C15 NbCo₂, uniaxial strain ε = +3% along [111] by r2SCAN-L => theoretical band gap 0.00 eV [measured: unstrained NbCo2 (MgCu2 type, Fd-3m): band gap = 0 eV (a metal, no gap)]
Al₂PSb (R3m, #160), 1 GPa by PBEsol => lattice constant a 4.082 Å, lattice constant c 40.20 Å, density 3.550 g/cm³, mean distance to the nearest neighbour 2.452 Å, shortest distance from P to its first shell of neighbours 2.359 Å, longest distance from P to its first shell of neighbours 2.451 Å
Ge₃Se₄O₂ (P1, #1), -2.4% biaxial strain parallel to (010) by evGW0@PBEsol => theoretical smallest direct gap 2.697 eV
InGaAl₄P₂As₄ (Cm, #8) by PBEsol => volume 22.7 Å³/atom
Ca₄P₂ClBr (P2/m, #10) by r2SCAN => density 2.662 g/cm³, mean distance to the nearest neighbour 2.897 Å, lattice constant a 7.279 Å, lattice constant b 4.203 Å, lattice constant c 7.299 Å, β of the conventional cell 109.4 °
Mg₄InGaSb₂N₈ (Pm, #6) by PBEsol => longitudinal speed of sound in a polycrystal 6.598 km/s, transverse speed of sound in a polycrystal 3.572 km/s, elastic Debye temperature 499.8 K
Ge₃Si₆C (Cm, #8) by HSE06 => volume 18.7 Å³/atom
rutile TiO₂ (P4₂/mnm, #136), +1.8% [110]/[001] shear strain by r2SCAN => mean electronic relative permittivity 7.000, long-wavelength refractive index (mean over directions) 2.646 [measured: unstrained TiO2 (rutile, P42/mnm): electronic permittivity = 7.37 (weighted mean over directions), refractive index = 2.6 (single crystal, at 1000 nm)]